Simulation summary

monoclinic Sn2MgSrSe4 (P2/m, No. 10); M06-2X; calculated E_gap 2.82 eV
triclinic Ti4CuMg3N8 (P1, No. 1); r2SCAN meta-GGA; calculated E_gap 0.00 eV
monoclinic C6N6O3 (P21/c, No. 14); HSE06+D3(BJ); calculated E_gap 5.21 eV
rhombohedral SnMgCl6 (R-3, No. 148); r2SCAN meta-GGA; calculated E_gap 2.89 eV
cubic potassium metaniobate (Pm-3m, No. 221), +3% uniaxial deformation along [001]; HSE06 hybrid DFT; calculated E_gap 2.75 eV
rutile VO2 (P42/mnm); r2SCAN meta-GGA; calculated E_gap 0.00 eV; vs experiment: VO2 (P21/c): optical gap = 0.6 eV (threshold of d-d transitions, optical absorption)
monoclinic C7H5P (Pc, No. 7), under an applied pressure of 1.5 GPa; HISS; calculated E_gap 3.54 eV
hexagonal InTi2N (P63/mmc, No. 194), -2.4% uniaxial deformation along [1-100]; WC; calculated E_gap 0.00 eV; vs experiment: unstrained InTi2N (Cr2AlC type, P63/mmc): band gap = 0 eV (a metal, no gap)
L12 SnPt3, -2% uniaxial deformation along [111]; DFT (PBEsol); calculated E_gap 0.00 eV
Cs3K2AgSb2 (R-3m), -1.2% biaxial strain in the (10-10) plane; evGW0@PBEsol; calculated E_gap 1.92 eV
stannite copper zinc tin sulphide; WC; calculated E_gap 0.00 eV
tetragonal ordered PdPtSi0.75Ge0.25 (I4mm, No. 107); optB88-vdW; calculated E_gap 0.00 eV